crystal, symmetry, case, theory, remark, result
MnAl5, P6322, "(10-10) surface, 4.1 Å film", DFT (r2SCAN), -, electronic density of states near the Fermi level (within about 0.2 eV) 0.497 states/eV per atom; near-EF spin polarization -26.17 %; largest atomic spin magnetic moment 3.164 μB
Hf₄MoPd, "P4/mmm, tetragonal", -, MACE-MPA-0 (machine-learned potential), without LO-TO splitting, highest optical phonon frequency at Γ 142 1/cm
CuPtBiS3, P212121, "Cl substituting for S (next to 1 Cu and 2 Pt), 1 in 24", DFT-PBEsol, -, substitution energy E_sub 0.74 eV
Y₄AgZn (110), "P4/mmm, tetragonal", 7.5 Å slab, PET-OMAD-S (machine-learned potential), -, surface energy γ 0.93 J m⁻²
Sn₆SiO₈, "I-4m2, tetragonal", "point defect Fe_{Sn}, 1 of 12 replaced", DFT (r2SCAN), -, net μ_spin per cell 4 μB; largest atomic spin magnetic moment 3.303 μB
Y4Au5In, P4/mmm, "(110) surface, 5.0 Å film", DFT-PBEsol, -, work function Φ 3.46 eV
Nb₃Au, "Pm-3n, cubic", -, DFT-PBEsol, -, formation enthalpy -0.13 eV atom⁻¹
MoCS, Cmc21, "(010) surface, 20.2 Å film", PET-OMat-S (machine-learned potential), -, surface energy γ 0.45 J m⁻²
Sr₂MgZn, "R3m, rhombohedral", -, DFT-PBEsol, -, mean atomic volume 36.8 Å³/atom
YZnSn, "P6₃/mmc, hexagonal", "point defect Lu_{Y} (next to 6 Zn), 1 of 12 replaced", DFT-PBEsol, -, substitution energy E_sub 0.37 eV
wurtzite indium(III) nitride, -, "point defect Se_{In}, 1 of 24 replaced", hybrid DFT (HSE06), -, substitution energy E_sub 4.77 eV
ZnN₆, "C2, monoclinic", -, PBEsol+SOC, -, calculated largest eigenvalue gap in the neighborhood of the Fermi level 3.826 eV; calculated HOMO-LUMO energy gap ΔEHL 3.826 eV